Calculated properties

* bixbyite In2O3 (No. 206), P(O), charge +5, P relaxed off the site, like an interstitial beside a vacancy: r²SCAN (remark: rough, as an atom is too loosely held to be harmonic) stretching constant k(P–O) for the nearest O among atoms neighboring P or its starting site 28.4 eV/Å², k_stretch(P–O) for the 2nd–3rd nearest O neighbouring P or its starting site 24.8 eV/Å², stretching constant k(P–In) for the nearest In among atoms neighboring P or its starting site 7.1 eV/Å², longitudinal force constant between P and the 2nd nearest of the In atoms neighboring it or its starting site 3.6 eV/Å², k_stretch(P–In) for the 3rd closest In to P among those adjacent to it or to its initial site 3.6 eV/Å², P–In stretching force constant for the 4th nearest In among the neighbors of P and of its initial site 0.8 eV/Å²